First-principles data

B4 MgO
functional: r2SCAN+U
calculated electronic band gap: 4.22 eV
observed: MgO (Fm-3m): band gap 7.8 eV (direct)

Sr2HfS4 (Pbam, no. 55)
functional: HSE06
calculated electronic band gap: 2.39 eV

RbSrSi2NH6F22 (P1, no. 1)
functional: GW (G0W0@r2SCAN)
calculated electronic band gap: 10.63 eV

AsSe2 (P21)
functional: G0W0 with spin-orbit coupling
calculated electronic band gap: 1.19 eV

cubic Cs3Sb (Fm-3m)
functional: G0W0 with spin-orbit coupling
calculated electronic band gap: 1.77 eV
observed: band gap 1.6 eV (DO3)

Rb3MgInSn3 (P2_12_12_1, no. 19)
functional: HSEsol
calculated electronic band gap: 1.27 eV

Fe8SiB15 (P1), no spin
functional: r²SCAN
calculated electronic band gap: 0.00 eV

Co4Si3 (R-3, no. 148)
functional: r²SCAN
calculated electronic band gap: 0.00 eV

K2MnO4 (Pnma, no. 62)
functional: r2SCANh
calculated electronic band gap: 1.16 eV

CrNiSi2 (C2/m, no. 12)
functional: r²SCAN
calculated electronic band gap: 0.00 eV

Ta4MnC3 (P63/mmc)
functional: r²SCAN
calculated electronic band gap: 0.00 eV

Cu3SnO5 (P1, no. 1)
functional: HSE06+D3
calculated electronic band gap: 2.64 eV

MoN2 (P-6m2, no. 187)
functional: HSE06
calculated electronic band gap: 1.25 eV

NaMnAs (P4/nmm, no. 129)
functional: HSE06
calculated electronic band gap: 1.61 eV

TiSnSi2Se6 (R3)
functional: r2SCANh
calculated electronic band gap: 1.27 eV

Zr5O3 (P-62m, no. 189)
functional: r²SCAN
calculated electronic band gap: 0.09 eV